Computed values

Formula	Functional	Remark	Formation energy of a W vacancy, E_f^vac [eV]	Formation energy of the W self-interstitial atom (SIA) [eV]
W self-diffusion along the Σ3 (110) twist grain boundary in bcc W	RPBE	the same calculation in r2SCAN missed its lab check	2.85	8.32